| Crystal | Case | Theory | Remark | Breaking Ru-C bond distance at the TS [Å] | Magnitude of the TS imaginary frequency with the slab atoms held fixed [cm-1] | net Bader charge of the adsorbate at the transition state [e] | Zero-point energy contribution to the forward activation barrier [eV] |
|---|---|---|---|---|---|---|---|
| the reaction Ru(hfac)2(CO)2* → Ru(hfac)2(CO)* + CO* on Ru(0001) precovered with 12.6 Si per nm² | 1.59 nm² cell, hfac: hexafluoroacetylacetonate | rev-vdW-DF2 | the layer has a lower arrangement that the search missed; the surface itself rearranges; the search may have missed a lower arrangement of the layer | 2.73 | 85 | -2.45 | 0.00 |